Simulation summary

InGa2Al2SbAs4 (Cm) by AM05 (remark: doubtful: it includes the strain energy of another functional's geometry) -> InGa2Al2Sb5–InGa2Al2As5 mixing energy (Cm endmembers as reference) 14.12 meV/atom
Al2Ga2InSb2As3 (Cm, #8) by AM05 (remark: doubtful: it includes the strain energy of another functional's geometry) -> InGa2Al2Sb5–InGa2Al2As5 mixing energy (Cm endmembers as reference) 14.42 meV/atom